Computed values

When an O vacancy in amorphous In-Ga oxide (In:Ga = 1:5) (180-atom sample no. 4) is calculated with HSE06 (relaxed in HSE06) + transition-state theory with r²SCAN prefactors (remark: a learned potential made the glass; not checked against measurements; corrected for the glass's own relaxation), the log10(D [cm²/s]) (q = +2, T = 100 °C) is -17.3, the log10(D [cm²/s]) (q = +2, T = 200 °C) is -13.9, the log10(D [cm²/s]) (q = +2, T = 300 °C) is -11.6 and the log10(D [cm²/s]) (q = +2, T = 400 °C) is -9.9.
We ran HISS + transition-state theory with r²SCAN prefactors on hydrogen interstitial in a-InGaZnO$_{4}$ (sample #2, 168 atoms) (remark: a learned potential made the glass; the activation energy is too high, to judge by measurements) and found that its log10(D [cm²/s]) (q = +1, T = 100 °C) is -17.2, its log10(D [cm²/s]) (q = +1, T = 200 °C) is -13.8, its log10(D [cm²/s]) (q = +1, T = 300 °C) is -11.7 and its log10(D [cm²/s]) (q = +1, T = 400 °C) is -10.3.
When amorphous Ga$_{2}$O$_{3}$ with an O vacancy (sample #6, 180 atoms) is calculated with HSE06 + transition-state theory with r²SCAN prefactors (remark: a learned potential made the glass; not checked against measurements; corrected for the glass's own relaxation), the log10(D [cm²/s]) (q = +2, T = 100 °C) is -24.3, the log10(D [cm²/s]) (q = +2, T = 200 °C) is -19.5, the log10(D [cm²/s]) (q = +2, T = 300 °C) is -16.4 and the log10(D [cm²/s]) (q = +2, T = 400 °C) is -14.2.
We ran DD-PBE0 + transition-state theory with r²SCAN prefactors on hydrogen interstitial (H_i) in a-In-Ga-Zn-O with In:Ga:Zn = 1:1:2 (sample #8, 162 atoms) (remark: a learned potential made the glass; the activation energy is too high, to judge by measurements) and found that its log10(D [cm²/s]) (q = +1, T = 100 °C) is -16.3, its log10(D [cm²/s]) (q = +1, T = 200 °C) is -13.3, its log10(D [cm²/s]) (q = +1, T = 300 °C) is -11.3 and its log10(D [cm²/s]) (q = +1, T = 400 °C) is -10.0.
When V_O in a-Ga-Zn-O (Ga:Zn = 1:2) (sample #5, 156 atoms) is calculated with HSE06 (relaxed in HSE06) + transition-state theory with r²SCAN prefactors (remark: a learned potential made the glass; not checked against measurements), the log10(D [cm²/s]) (q = +2, T = 100 °C) is -21.5, the log10(D [cm²/s]) (q = +2, T = 200 °C) is -16.9, the log10(D [cm²/s]) (q = +2, T = 300 °C) is -13.8 and the log10(D [cm²/s]) (q = +2, T = 400 °C) is -11.7.
When V_O in a-In-Ga-Zn-O (In:Ga:Zn = 2:1:2) (sample #4, 161 atoms) is calculated with DD-PBE0 + transition-state theory with r²SCAN prefactors (remark: a learned potential made the glass; not checked against measurements; corrected for the glass's own relaxation), the log10 D (cm²/s) at 100 °C, E$_{F}$ at the CBM, with trapping in charge state 0 is -23.8, the log10 D (cm²/s) at 200 °C, E$_{F}$ at the CBM, with trapping in charge state 0 is -18.9, the log10 D (cm²/s) at 300 °C, E$_{F}$ at the CBM, with trapping in charge state 0 is -15.7 and the log10 D (cm²/s) at 400 °C, E$_{F}$ at the CBM, with trapping in charge state 0 is -13.5.
When V_O in a-In-Ga-O (In:Ga = 1:2) (averaged across samples) is calculated with DD-PBE0 + transition-state theory with r²SCAN prefactors (remark: a learned potential made the glass; not checked against measurements), the log10(D [cm²/s]) (q = +2, T = 100 °C) is -21.6, the log10(D [cm²/s]) (q = +2, T = 200 °C) is -17.2, the log10(D [cm²/s]) (q = +2, T = 300 °C) is -14.3 and the log10(D [cm²/s]) (q = +2, T = 400 °C) is -12.4.
We ran r²SCAN + transition-state theory on V_O in a-In-Ga-Zn-O (In:Ga:Zn = 2:3:1) (averaged across samples) (remark: a learned potential made the glass; not checked against measurements) and found that its log10(D [cm²/s]) (q = +2, T = 100 °C) is -22.1, its log10(D [cm²/s]) (q = +2, T = 200 °C) is -17.7, its log10(D [cm²/s]) (q = +2, T = 300 °C) is -14.9 and its log10(D [cm²/s]) (q = +2, T = 400 °C) is -12.9.
When V_O in a-In-Ga-Zn-O (In:Ga:Zn = 1:3:6) (sample #7, 154 atoms) is calculated with HSE06 (relaxed in HSE06) + transition-state theory with r²SCAN prefactors (remark: a learned potential made the glass; not checked against measurements), the log10(D [cm²/s]) (q = +2, T = 100 °C) is -27.4, the log10(D [cm²/s]) (q = +2, T = 200 °C) is -22.0, the log10(D [cm²/s]) (q = +2, T = 300 °C) is -18.5 and the log10(D [cm²/s]) (q = +2, T = 400 °C) is -16.0.
We ran HISS + transition-state theory with r²SCAN prefactors on interstitial H in amorphous In-Ga-Zn oxide (In:Ga:Zn = 4:2:3) (168-atom sample no. 6) (remark: a learned potential made the glass; the activation energy is too high, to judge by measurements; the highest saddle's energy is only estimated) and found that its log10(D [cm²/s]) (q = +1, T = 100 °C) is -16.4, its log10(D [cm²/s]) (q = +1, T = 200 °C) is -13.2, its log10(D [cm²/s]) (q = +1, T = 300 °C) is -11.1 and its log10(D [cm²/s]) (q = +1, T = 400 °C) is -9.7.
When hydrogen interstitial (H_i) in a-In-Ga-Zn-O with In:Ga:Zn = 1:1:4 (sample #6, 156 atoms) is calculated with HSE06 (relaxed in HSE06) + transition-state theory with r²SCAN prefactors (remark: a learned potential made the glass; the activation energy is too high, to judge by measurements), the log10(D [cm²/s]) (q = +1, T = 100 °C) is -17.1, the log10(D [cm²/s]) (q = +1, T = 200 °C) is -13.7, the log10(D [cm²/s]) (q = +1, T = 300 °C) is -11.4 and the log10(D [cm²/s]) (q = +1, T = 400 °C) is -9.8.
When interstitial H in amorphous In-Ga oxide (In:Ga = 1:1) (mean over samples) is calculated with HSE06 + transition-state theory with r²SCAN prefactors (remark: a learned potential made the glass; the activation energy is too high, to judge by measurements), the log10(D [cm²/s]) (q = +1, T = 100 °C) is -20.2, the log10(D [cm²/s]) (q = +1, T = 200 °C) is -16.1, the log10(D [cm²/s]) (q = +1, T = 300 °C) is -13.5 and the log10(D [cm²/s]) (q = +1, T = 400 °C) is -11.6.
We ran HSE06 (relaxed in HSE06) + transition-state theory with r²SCAN prefactors on hydrogen interstitial (H_i) in a-In-Ga-Zn-O with In:Ga:Zn = 3:2:1 (sample #1, 174 atoms) (remark: a learned potential made the glass; the activation energy is too high, to judge by measurements) and found that its log10(D [cm²/s]) (q = +1, T = 100 °C) is -18.0, its log10(D [cm²/s]) (q = +1, T = 200 °C) is -14.5, its log10(D [cm²/s]) (q = +1, T = 300 °C) is -12.1 and its log10(D [cm²/s]) (q = +1, T = 400 °C) is -10.5.
When hydrogen interstitial (H_i) in a-In-Ga-Zn-O with In:Ga:Zn = 1:3:2 (sample #7, 168 atoms) is calculated with HSE06 + transition-state theory with r²SCAN prefactors (remark: a learned potential made the glass; the activation energy is too high, to judge by measurements), the log10(D [cm²/s]) (q = +1, T = 100 °C) is -16.2, the log10(D [cm²/s]) (q = +1, T = 200 °C) is -13.1, the log10(D [cm²/s]) (q = +1, T = 300 °C) is -11.2 and the log10(D [cm²/s]) (q = +1, T = 400 °C) is -9.8.
We ran r²SCAN + transition-state theory on V_O in a-In-Ga-Zn-O (In:Ga:Zn = 1:2:1) (sample #5, 171 atoms) (remark: a learned potential made the glass; not checked against measurements; corrected for the glass's own relaxation) and found that its log10(D [cm²/s]) (q = +2, T = 100 °C) is -22.3, its log10(D [cm²/s]) (q = +2, T = 200 °C) is -17.9, its log10(D [cm²/s]) (q = +2, T = 300 °C) is -15.0 and its log10(D [cm²/s]) (q = +2, T = 400 °C) is -12.9.
When V_O in a-In-Zn-O (In:Zn = 2:1) (sample #4, 168 atoms) is calculated with HSE06 + transition-state theory with r²SCAN prefactors (remark: a learned potential made the glass; not checked against measurements), the log10(D [cm²/s]) (q = +2, T = 100 °C) is -16.6, the log10(D [cm²/s]) (q = +2, T = 200 °C) is -13.3, the log10(D [cm²/s]) (q = +2, T = 300 °C) is -11.2 and the log10(D [cm²/s]) (q = +2, T = 400 °C) is -9.7.
We ran HISS + transition-state theory with r²SCAN prefactors on H interstitial in amorphous Ga-Zn-O (Ga:Zn = 1:1) (sample #2, 162 atoms) (remark: a learned potential made the glass; the activation energy is too high, to judge by measurements) and found that its log10 D (cm²/s) at 100 °C, E$_{F}$ at the CBM, with trapping in charge state -1 is -28.0, its log10 D (cm²/s) at 200 °C, E$_{F}$ at the CBM, with trapping in charge state -1 is -22.3, its log10 D (cm²/s) at 300 °C, E$_{F}$ at the CBM, with trapping in charge state -1 is -18.6 and its log10 D (cm²/s) at 400 °C, E$_{F}$ at the CBM, with trapping in charge state -1 is -15.9.
We ran HISS + transition-state theory with r²SCAN prefactors on V_O in a-In-Ga-Zn-O (In:Ga:Zn = 1:4:1) (sample #8, 174 atoms) (remark: a learned potential made the glass; not checked against measurements) and found that its log10 D (cm²/s) at 100 °C, E$_{F}$ at the CBM, with trapping in charge state 0 is -33.4, its log10 D (cm²/s) at 200 °C, E$_{F}$ at the CBM, with trapping in charge state 0 is -26.4, its log10 D (cm²/s) at 300 °C, E$_{F}$ at the CBM, with trapping in charge state 0 is -21.8 and its log10 D (cm²/s) at 400 °C, E$_{F}$ at the CBM, with trapping in charge state 0 is -18.6.
We ran HSE06 + transition-state theory with r²SCAN prefactors on V_O in a-Ga-Zn-O (Ga:Zn = 5:1) (sample #7, 174 atoms) (remark: a learned potential made the glass; not checked against measurements) and found that its log10 D (cm²/s) at 100 °C, E$_{F}$ at the CBM, with trapping in charge state 0 is -29.1, its log10 D (cm²/s) at 200 °C, E$_{F}$ at the CBM, with trapping in charge state 0 is -23.2, its log10 D (cm²/s) at 300 °C, E$_{F}$ at the CBM, with trapping in charge state 0 is -19.3 and its log10 D (cm²/s) at 400 °C, E$_{F}$ at the CBM, with trapping in charge state 0 is -16.6.